| Crystal | System | Theory | Remark | Adsorption energy penalty vs. the clean surface (positive = weaker binding) [eV] |
|---|---|---|---|---|
| H adatom on Mo(110) already carrying 2.3 C6H6 species/nm² | surface cell area 1.75 nm² | r2SCAN+rVV10//rev-vdW-DF2 | the same calculation in rev-vdW-DF2 missed its lab check on clean surfaces; the clean surface's cell may differ in width | 0.04 |
| N2 adsorbed on the (0001) face of ruthenium with an existing adlayer of 1.9 EtCp/nm² | surface cell area 1.59 nm² | rev-vdW-DF2 | this method missed its lab check on clean surfaces; the clean surface's cell may differ in width | -0.10 |
| HCl on Cl-precovered Rh(111) (7.0 Cl/nm²) | surface cell area 1.01 nm² | rev-vdW-DF2 | this method missed its lab check on clean surfaces; it binds differently on the clean surface | 0.09 |